First-principles data

| compound | symmetry | functional | diffusion Monte Carlo correction to the cohesive energy [eV/atom] |
|---|---|---|---|
| CsCN | R3m | diffusion Monte Carlo on cohesion (with LDA's fixed nodes, against r²SCAN) | 0.08 |
| alpha-TeO2 | P41212 | diffusion Monte Carlo on cohesion (with LDA's fixed nodes, against r²SCAN+rVV10) | -0.35 |
| Mg3SbN | P63/mmc | diffusion Monte Carlo on cohesion (with LDA's fixed nodes, against r²SCAN) | -0.09 |
| AlLiB4C4 | P63mc | diffusion Monte Carlo on cohesion (with LDA's fixed nodes, against r²SCAN) | -0.08 |
| MgSe | I-43m | diffusion Monte Carlo on cohesion (with LDA's fixed nodes, against r²SCAN+rVV10) | -0.13 |
| B3O3N | P63/mmc | diffusion Monte Carlo on cohesion (with LDA's fixed nodes, against r²SCAN) | -0.06 |
| B6S | R-3m | diffusion Monte Carlo on cohesion (with LDA's fixed nodes, against r²SCAN+rVV10) | -0.26 |
| Sb4B19O2N17Br5F | P1 | diffusion Monte Carlo on cohesion (with LDA's fixed nodes, against r²SCAN+rVV10) | -0.11 |
| TeO2F2 | P21/c | diffusion Monte Carlo on cohesion (with LDA's fixed nodes, against r²SCAN+rVV10) | -0.43 |
| PIO4 | I-4 | diffusion Monte Carlo on cohesion (with LDA's fixed nodes, against r²SCAN) | -0.16 |
| SiO2 | I-42d | diffusion Monte Carlo on cohesion (with LDA's fixed nodes, against r²SCAN) | 0.04 |
| BeO | P42/mnm | diffusion Monte Carlo on cohesion (with LDA's fixed nodes, against r²SCAN) | -0.22 |
| Cs2SiF6 | Fm-3m | diffusion Monte Carlo on cohesion (with LDA's fixed nodes, against r²SCAN) | 0.03 |
| CaBr2F8 | P4/mcc | diffusion Monte Carlo on cohesion (with LDA's fixed nodes, against r²SCAN+rVV10) | -0.28 |
| Zr(HPO4)F2 | C2/m | diffusion Monte Carlo on cohesion (with LDA's fixed nodes, against r²SCAN+rVV10) | -0.11 |
| SiP2O7 | R-3 | diffusion Monte Carlo on cohesion (with LDA's fixed nodes, against r²SCAN) | -0.01 |
| Al2AsP | I-42d | diffusion Monte Carlo on cohesion (with LDA's fixed nodes, against r²SCAN) | 0.01 |
| Sc2S3 | C2/m | diffusion Monte Carlo on cohesion (with LDA's fixed nodes, against r²SCAN+rVV10) | -0.32 |
| CaMg2P2 | P-3m1 | diffusion Monte Carlo on cohesion (with LDA's fixed nodes, against r²SCAN) | -0.16 |
| AlSbO4 | P-421m | diffusion Monte Carlo on cohesion (with LDA's fixed nodes, against r²SCAN+rVV10) | -0.03 |
| B46C13 | P1 | diffusion Monte Carlo on cohesion (with LDA's fixed nodes, against r²SCAN) | -0.12 |
| BeB10CAs2 | Cm | diffusion Monte Carlo on cohesion (with LDA's fixed nodes, against r²SCAN+rVV10) | -0.24 |
| Si2ON2 | Cmc21 | diffusion Monte Carlo on cohesion (with LDA's fixed nodes, against r²SCAN) | 0.06 |
| Al2SiO5 | Pnnm | diffusion Monte Carlo on cohesion (with LDA's fixed nodes, against r²SCAN+rVV10) | -0.10 |
| HI2O5F | P1 | diffusion Monte Carlo on cohesion (with LDA's fixed nodes, against r²SCAN+rVV10) | -0.27 |
| LiOH·H2O | C2/m | diffusion Monte Carlo on cohesion (with LDA's fixed nodes, against r²SCAN+rVV10) | -0.04 |
| BeTe | F-43m | diffusion Monte Carlo on cohesion (with LDA's fixed nodes, against r²SCAN+rVV10) | -0.25 |
| RbSbO3 | R-3 | diffusion Monte Carlo on cohesion (with LDA's fixed nodes, against r²SCAN) | 0.12 |
| Sb4Te3Se3 | Cm | diffusion Monte Carlo on cohesion (with LDA's fixed nodes, against r²SCAN+rVV10) | -0.08 |
| ScCaIO6 | P-31c | diffusion Monte Carlo on cohesion (with LDA's fixed nodes, against r²SCAN) | -0.13 |
| Be5CaP4 | P21/c | diffusion Monte Carlo on cohesion (with LDA's fixed nodes, against r²SCAN) | -0.31 |
| 3C-SiC | F-43m | diffusion Monte Carlo on cohesion (with LDA's fixed nodes, against r²SCAN) | 0.03 |